r²SCAN gives Y6GeS4 (space group Cmcm) a width of hyperbolic range of 0.00 eV and a mean interband ε2 from 800 to 2500 nm of 31.